Computed values

Within r2SCAN+SOC, ZrSrBr6 [#12] is found to have a band gap Eg including spin-orbit coupling (r2SCAN) of 2.83 eV. Within r2SCAN+SOC, ThSe2O6 [#14] is found to have a band gap Eg including spin-orbit coupling (r2SCAN) of 4.51 eV.